According to r2SCAN+rVV10, SnPSe (Pnna, #52) has an effective mass of electrons of 0.57 mₑ. At the r2SCAN+D3(BJ) level, ScPS₄ (scandium thiophosphate) (P1̄, #2) ((001) in-plane biaxial strain of -2.25%, no out-of-plane cell relaxation) shows an effective mass of electrons of 0.95 mₑ. At the SCAN+rVV10 level, InAu₃O₆ (P1̄, #2) (remark: doubtful) shows an effective mass of electrons of 0.87 mₑ. At the PBEsol+D3 level, Mg₆SSeTe₄ (P3m1, #156) ([0001]–[112̄0] shear strain: +2.25%) shows an effective mass of electrons of 0.23 mₑ. According to mBJ, BeCaO₂ (I4̄2d, #122) has an effective mass of electrons of 2.57 mₑ. According to rev-vdW-DF2, HgGaBr₄ (P1̄, #2) has an effective mass of electrons of 0.99 mₑ. At the DFT (r2SCAN) level, Al₄CO₄ (aluminum tetraoxycarbide) (Cmc2₁, #36) (ε_[001] = +0.5%, uniaxial) shows an effective mass of electrons of 0.39 mₑ. At the MS1 level, C₃₀H₁₈ (P2₁/c, #14) (P = 6 GPa) shows an effective mass of electrons of 1.36 mₑ. At the DFT (PBEsol) level, Al₃B₂As₄Sb (Cm, #8) shows an effective mass of electrons of 0.36 mₑ. At the DFT-LDA level, Cu₂ZnSiSSe₃ (Cm, #8) shows an effective mass of electrons of 0.09 mₑ. At the DFT (PBEsol) level, brookite (titanium dioxide) ((001) in-plane biaxial strain of -1.5%) shows an effective mass of electrons of 1.22 mₑ. Experimentally, unstrained TiO2 (anatase, I41/amd) has an electron mass of 1 m_e (smallest effective mass, slightly oxygen-deficient). According to DFT-LDA, Mo4SeTe7 (P3m1) (-3.6% biaxial strain in the (0001) plane) (remark: doubtful: the gap is so narrow that the bands may be inverted) has an effective mass of electrons of 0.38 mₑ. According to DFT (r2SCAN), ilmenite-type zinc metatitanate (R3̄, #148) (remark: doubtful) has an effective mass of electrons of 3.21 mₑ. According to DFT (PBEsol), SnGa₄O₇ (Pc, #7) has an effective mass of electrons of 0.65 mₑ. According to r2SCAN+D3(BJ), ordered Ga₀.₅Al₀.₅Se (P6̄m2, #187) ((0001) in-plane biaxial strain of -3%) (remark: doubtful) has an effective mass of electrons of 0.61 mₑ. According to DFT (r2SCAN), LuScGe2O7 (C2) has an effective mass of electrons of 0.45 mₑ.